First-principles data

Formula  Method  Remark  Thermochemical threshold energy at 0 K [eV]
dissociative (e,2e) reaction of gas-phase FeOCl2 leading to neutral FeCl2 and the O⁺ ion  ωB97M-V//ωB97X-D3(BJ)  not checked against measurements; the double hybrid and the other functionals disagree  15.60
dissociative attachment process e + TeO2Br → Br⁻ + TeO2 in the gas phase  CCSD(T)//ωB97X-D3(BJ)  not checked against measurements  -2.69
formation of the CrBr⁺/Br⁻ ion pair in electron collisions with free CrBr2 molecules  B2GP-PLYP-D3(BJ)//ωB97X-D3(BJ)  not checked against measurements  8.10
dissociative attachment process e + IrH(PF3)2 → H⁻ + Ir(PF3)2 in the gas phase  r²SCAN-D4//ωB97X-D3(BJ)  not checked against measurements  2.50
dissociative ionization of gas-phase GeH3Cl by electron impact to give GeH2Cl⁺ + H + 2e⁻  r²SCAN-D4//ωB97X-D3(BJ)  not checked against measurements  11.49
formation of the SiCl⁺/F⁻ ion pair in electron collisions with free SiFCl molecules  ωB97M-V//ωB97X-D3(BJ)  not checked against measurements  10.19
gas-phase dissociative ionization e⁻ + Al(iBu)2 → Al(iBu) + iBu⁺ (rearranged) + 2 e⁻  ωB97M-V//ωB97X-D3(BJ)  not checked against measurements  8.03
Br-loss channel forming CHF2⁻ in DEA to gaseous CHF2Br  B2GP-PLYP-D3(BJ)//ωB97X-D3(BJ)  not checked against measurements  2.24
formation of the MoCl3⁺/O⁻ ion pair in electron collisions with free MoOCl3 molecules  ωB97M-V//ωB97X-D3(BJ)  not checked against measurements  13.44
Cl-loss channel forming SF3⁻ in DEA to gaseous SF3Cl  r²SCAN-D4//ωB97X-D3(BJ)  not checked against measurements  -0.32
formation of the GaF2⁺/I⁻ ion pair in electron collisions with free GaF2I molecules  r²SCAN-D4//ωB97X-D3(BJ)  not checked against measurements  9.28
gas-phase dissociative ionization e⁻ + CuMe → Cu + CH3⁺ + 2 e⁻  ωB97M-V//ωB97X-D3(BJ)  not checked against measurements  12.18